Calculations on the band of the O-H stretch of hydrogen-bonded OH bonded to Si (the lower in wavenumber of 2 such; one mode per cell) at the reacting site before the step O-H* + SiMe3(NC4H8) → O-SiMe2(NC4H8)* + CH4 on amorphous SiO<sub>2</sub> with a surface OH density of 4.1 nm⁻² (A<sub>cell</sub> = 1.5 nm²) with r2SCAN+rVV10 (remark: such values missed their lab check in r2SCAN+rVV10; one small patch, and a learned potential made the glass) yield a harmonic wavenumber of 3516 cm-1 and a harmonic wavenumber with D in place of H of 2565 cm-1.